{"compound": "TiZrPtS6", "space_group": "P3m1, trigonal", "method": "HSE06+D3(BJ)", "bulk modulus K [GPa]": 53}
{"compound": "Zn3Se2Te", "space_group": "P3m1", "method": "Stillinger-Weber (force field)", "bulk modulus K [GPa]": 77}
{"compound": "HfNb3C4", "space_group": "Pm-3m, cubic", "method": "HSE", "bulk modulus K [GPa]": 309}
{"compound": "ordered Hf0.25Ti0.75Se2", "space_group": "P1, triclinic", "method": "SevenNet-0+D3(BJ) (machine-learned potential)", "remark": "doubtful: it relaxed to a cell whose proportions differ from the given one's by over 8%", "bulk modulus K [GPa]": 60}
{"compound": "RbBaF3", "space_group": "R3c, rhombohedral", "method": "PET-MAD-S 1.6 (machine-learned potential)", "bulk modulus K [GPa]": 30}
{"compound": "Hf2CuIn", "space_group": "P4/mmm, tetragonal", "method": "HISS", "bulk modulus K [GPa]": 119}
{"compound": "HfRuGa5", "space_group": "P4/mmm", "method": "PET-OMat-S (machine-learned potential)", "bulk modulus K [GPa]": 108}
{"compound": "Sc2S2Se", "space_group": "Immm, orthorhombic", "method": "GGA-PBEsol", "bulk modulus K [GPa]": 59}